When a neutral Ta-on-Mo antisite in TaMoS2Se2 (space group Pmc21) (24-atom cell) is calculated with r2SCAN+D3(BJ), the density of states within about 0.4 eV of the Fermi level is 0.492 states/eV per atom.

When neutral interstitial S in MoWNbS$_6$ (space group P3m1) (36 atoms per supercell) is calculated with HSE12 (remark: doubtful: the cell, or its vacuum, may be too small for this result), the density of states within about 0.4 eV of the Fermi level is 0.197 states/eV per atom.

When TaSn3SSe7 (space group Pm) is calculated with optB88-vdW, the density of states within about 0.4 eV of the Fermi level is 0.209 states/eV per atom.

When neutral interstitial Sc in Cu$_2$FeSc$_8$ (space group C2/m) (33 atoms per supercell) is calculated with HSE06, the density of states within about 0.4 eV of the Fermi level is 0.466 states/eV per atom.